Within r2SCAN, PtTi₃Si₄ in No. 38 (remark: doubtful: it includes the strain energy of another functional's geometry) is found to have a formation energy per atom of -0.51 eV per atom.
Within HSE06@PBE, In₂GaAlO₆ in No. 8 (+0.75% uniaxial strain along [010]) is found to have a theoretical VBM–CBM gap of 3.47 eV.